Calculated properties

HP2-SiS2 (P21/c), at 300 K
functional: r2SCAN
κL: 3.3 W/(m K)
lattice thermal conductivity without isotope scattering: 3.3 W/(m K)
polycrystalline lattice thermal conductivity (100 nm grain size): 2.3 W/(m K)
phonon thermal diffusivity: 2.2 mm²/s
CV: 1.48 MJ/(m³ K)
specific-heat-weighted anharmonic phonon linewidth in percent of frequency: 0.70

Ba3TeO6 (R-3, No. 148), at 300 K
functional: r2SCAN
percentage ratio of third-order to harmonic forces under classical thermal sampling: 15
four-phonon scattering as a percentage of all scattering of heat-carrying phonons: 4
percent of lattice heat conduction due to interband phonon tunneling: 9